PW91 gives CoPdPt2Ge2Si2 (I4mm, no. 107) (ε_biax = +0.5% in the (001) plane) a density of electronic states g(E) within roughly 0.2 eV on either side of the Fermi level of 0.213 states/eV per atom. PBEsol predicts that CrTiCN (Cm, no. 8) (ε_biax = +3.6% in the (001) plane) has a magnetization M of 0.0 μ_B/atom. LDA gives CaZrO3 (P3m1, no. 156) (ε_biax = -2% in the (0001) plane) (remark: without LO-TO splitting) an ω_max(Γ) of 626 cm^-1. r2SCAN predicts that YInGa2N4 (I-4, no. 82) has a volume of 14 Å³/atom. PBEsol predicts that Sr3Ca3Au2ZnHg (Amm2, no. 38) has a distance from gold to the furthest atom in its first coordination sphere of 3.377 Å. MACE-MPA-0 (machine-learned potential) predicts that InAuO (Cmme, no. 67) (under an applied pressure of 9 GPa) has a volume of 18 Å³/atom. WC gives Au2Na (Fd-3m, no. 227) a density of electronic states g(E) within roughly 0.2 eV on either side of the Fermi level of 0.228 states/eV per atom. HSE06@PBE gives CaLa2S4 (I-42d, no. 122) (+2% biaxial strain in (001), no Poisson relaxation) a calculated direct band gap of 3.390 eV. In the lab, unstrained CaLa2S4 (Th3P4 type, I-43d) shows a band gap of 2.7 eV (powder). r2SCAN predicts that TaNbO5 (Cm, no. 8) has a calculated Eg of 3.3 eV. HSE06 gives a freestanding sheet of ZrPb3S8 an ionization energy of 7.2 eV. PBEsol predicts that a freestanding sheet of HfSnSeS3 (+2% uniaxial strain along the shortest lattice vector) has an E_vac − E_CBM of 6.2 eV. r2SCAN gives Ti4C3 (R-3m, no. 166) (lattice parameters set to Al4C3 values) a density of electronic states g(E) within roughly 0.2 eV on either side of the Fermi level of 0.679 states/eV per atom.